Computed values

## tetragonal (P42/nmc) ZrO2 with V on 3.12% of the cation sites and N on 1.56% of the anion sites, stress-free, one quasi-random Zr31VO63N cell
DFT (r2SCAN) results
remark: the same calculation in r2SCAN+rVV10 missed its lab check
energy relative to the polar Pca21 phase: 18.5 meV per formula unit